[PBE0-D3(BJ)/SMD//B3LYP-D4] the aqueous reaction HOOCCOOH + Ti(OH)3(NHTi(OH)3) → Ti(OH)3(OC(O)(C(O)(OH))) + Ti(OH)3(NH2), undissociated molecules at 1 mol/L in pure water, no explicit solvent (remark: checked against only a few measurements): Gibbs energy of reaction at 25 °C = -76.2 kJ/mol